DFT (r2SCAN) run on MgIr [#12] finished: modulus of rigidity (G) = 66.9 GPa, modulus of elasticity in tension = 173 GPa, Poisson ratio = 0.30, calculated density = 11.7 g/cm³, bulk modulus (K) = 139 GPa, universal anisotropy = 0.77